First-principles data

Ga-Zn-O in the amorphous phase (Ga:Zn at. ratio 5:1), Ga atom (bonded to 4 O; 2.81 Å from the defect) at an O vacancy with one H 2.8 Å away (charge -1; as H on metal; the missing O was bonded to 3 Ga; the metals nearest to the vacant site are Ga at 1.5 Å, Ga at 1.6 Å, Ga at 2.3 Å, Ga at 2.9 Å and Ga at 3.1 Å) | HSE06 on r2SCAN geometries (remark: such values missed their lab check; a learned potential made the glass; metals trap two of the electrons) | ⁷¹Ga quadrupole coupling constant (C_Q) -20.3 MHz
amorphous In-Ga oxide (In:Ga = 1:2), Ga atom (bonded to 5 O at 1.87 to 2.10 Å), defect-free, quenched sample 7 | LAK on r2SCAN geometries (remark: such values missed their lab check; a learned potential made the glass) | ⁷¹Ga quadrupole coupling constant (C_Q) -21.3 MHz
In-Ga-O in the amorphous phase (In:Ga at. ratio 1:5), Ga atom (bonded to 5 O; 3.90 Å from the defect) at an O vacancy holding two H (charge 0; as two H on metals; the missing O was bonded to 3 Ga; nearest metals Ga at 1.9 Å, Ga at 2.0 Å, Ga at 2.1 Å, Ga at 3.7 Å and Ga at 3.9 Å) | HSE06 on r2SCAN geometries (remark: such values missed their lab check; a learned potential made the glass) | ⁷¹Ga quadrupole coupling constant (C_Q) -26.6 MHz
a-Ga2O3, Ga atom (bonded to 5 O at 1.87 to 2.06 Å), defect-free, melt-quenched sample 7 | r2SCAN with semicore states (remark: such values missed their lab check; a learned potential made the glass) | ⁷¹Ga quadrupole coupling constant (C_Q) -21.3 MHz
amorphous mixed oxide of indium, gallium and zinc in the atomic proportions 1:4:1, Ga atom (bonded to 5 O at 1.81 to 2.04 Å), defect-free, melt-quenched sample 8 | LAK on r2SCAN geometries (remark: such values missed their lab check; a learned potential made the glass) | ⁷¹Ga quadrupole coupling constant (C_Q) 22.3 MHz